Within r2SCAN meta-GGA, an O atom (bonded to 3 In and 1 Ga; 2.60 Å from the defect) at interstitial H (charge -1; as H on metal; nearest metals Ga at 1.7 Å, Ga at 1.8 Å, Ga at 2.5 Å, In at 2.8 Å and Ga at 3.2 Å) in a-InGaZnO4 (cooling rate 270 K/ps) (remark: not checked against measurements; a learned potential made the glass; usually not the lowest form at this charge; includes a lasting rearrangement of the glass; without the cell's charged background, about 0.2 eV higher per unit of positive charge; with the core hole its sign may differ) is found to have an initial-state O 1s binding-energy shift (relative to its element's mean in the defect-free film) of 0.45 eV and an initial-state O 1s binding-energy shift (relative to the same atom without the defect) of 0.08 eV.